First-principles data

IrKS2(11-20) slab (P-3m1), 11.0 Å film by r2SCAN+SOC (remark: doubtful: it includes the strain energy of another functional's geometry) → specific surface energy 0.91 J m-2
InAlBAs3 (Pm) by PET-OMat-S (machine-learned potential) → VRH shear modulus G 38.05 GPa, Young's modulus (Voigt–Reuss–Hill average) 96.19 GPa, Hill-averaged Poisson ratio 0.264, hardness (Vickers, empirical estimate) 5.745 GPa, v_L (polycrystal) 4.978 km s⁻¹, polycrystalline transverse sound velocity 2.819 km s⁻¹
CuIr3La4 (Pmm2), neutral iridium monovacancy (site 1 of 3), 32-atom cell by optB88-vdW → mean density of states in a window of roughly ±0.4 eV centred on E_F 0.629 states/eV per atom
La4SnPTe2 (P2/m), neutral Sn-on-La antisite (next to 1 P, 2 Sn and 3 Te), 32-atom cell by r²SCAN → average outward relaxation of the first-neighbor shell around the defect 0.019 Å, maximum change in position of a host atom 0.117 Å
Cr2MnAg2S6(010) slab (C2/m), 5.1 Å film by r2SCAN+rVV10 (remark: doubtful: it includes the strain energy of another functional's geometry) → specific surface energy 1.00 J m-2
InNi2Np2(100) slab (P4/mbm), 7.0 Å film by PBEsol (remark: not the ground state) → mean density of states in a window of roughly ±0.2 eV centred on E_F 3.017 states/eV per atom, spin polarization around the Fermi energy 77.76 %
Nb3Ti5CN7 (Cm), zirconium replacing titanium (site 3 of 4), 1 in 10 by HSE06 → mean density of states in a window of roughly ±0.4 eV centred on E_F 0.306 states/eV per atom
GaScO3(001) slab (C2/c), 10.6 Å film by HISS → electron affinity (EA) 2.42 eV